Computed values

We ran DFT (r2SCAN) on antiperovskite CoNi₃N and found that its mass per unit volume is 8.09 g cm⁻³, its E_hull (compound itself excluded from the hull) is 98 meV per atom, its cohesive energy is 4.61 eV atom⁻¹ and its D(E_F) is 0.97 per eV per atom.
We ran r²SCAN+rVV10 on Cu3TaTe2Se2 [F-43m] and found that its mass per unit volume is 6.76 g cm⁻³, its E_hull (compound itself excluded from the hull) is 6 meV per atom and its cohesive energy is 4.32 eV atom⁻¹.
When lead hafnate [R3̄c] is calculated with DFT (r2SCAN), the mass per unit volume is 10.35 g cm⁻³, the E_hull (compound itself excluded from the hull) is 30 meV per atom and the cohesive energy is 6.29 eV atom⁻¹.
When HfPt5Zn [P4/mmm] is calculated with DFT (r2SCAN), the mass per unit volume is 17.84 g cm⁻³, the E_hull (compound itself excluded from the hull) is 106 meV per atom, the cohesive energy is 5.95 eV atom⁻¹ and the D(E_F) is 0.69 per eV per atom.